Calculated properties

monoclinic ZrO2 (space group P21/c), Ge on Zr's site, charge -1, spin 1/2, about C1 symmetry, nucleus: Zr with 7 O at 2.04 to 2.28 Å, 3.65 Å from the atom with the most spin | DD-PBE0 on HSE06 geometries (remark: this charge is never the stable one) | quadrupolar coupling constant of ⁹¹Zr -21.8 MHz | net unpaired spin inside the atomic Voronoi polyhedron 0.011 electrons
HfZrO4 (space group Pc), La on Zr's site, polar orthorhombic phase, Hf and Zr in alternate (001) planes, charge +1, spin 1, about C1 symmetry, nucleus: Zr with 7 O at 2.02 to 2.28 Å, 6.76 Å from the atom with the most spin | PBEsol on HSE06 geometries (remark: a lower, rearranged state exists; the defect's images may have set the spin's place) | quadrupolar coupling constant of ⁹¹Zr 35.9 MHz | net unpaired spin inside the atomic Voronoi polyhedron -0.009 electrons